DFT results

Compound & Case & Method & Result \\
\hline
intermediate that forms as HF cleaves the Ta–O bond of an aqueous TaO(OH)$_2$-OTaO(OH)$_2$ cluster representing Ta$_2$O$_5$ & no further explicit waters, etchant at 1 mol/L, a path on which the metal first binds the new group; at this point: with the bond whole and a new group other than water on the metal & ωB97M-V/SMD//B3LYP-D4 & Wiberg bond index (WBI) for the Ta-O bond to the departing group 0.87; net atomic charge of the tantalum centre from intrinsic atomic orbitals 2.13 e; leaving O atom charge (IAO) -0.81 e; bond order (Wiberg) of the new Ta–F linkage 0.67 \\
transition state 1 in the aqueous-phase Ta–O scission of the Ta$_2$O$_5$ model cluster TaO(OH)$_2$-OTaO(OH)$_2$ by HF & 6 further explicit waters, etchant at 1 mol/L, a path on which the metal first binds the new group; at this point: Ta-F forms and 2 H transfers & ωB97M-V/SMD//B3LYP-D4 & Wiberg bond index (WBI) for the Ta-O bond to the departing group 0.72; net atomic charge of the tantalum centre from intrinsic atomic orbitals 1.93 e; leaving O atom charge (IAO) -0.81 e; bond order (Wiberg) of the nascent Ta–F bond 0.09 \\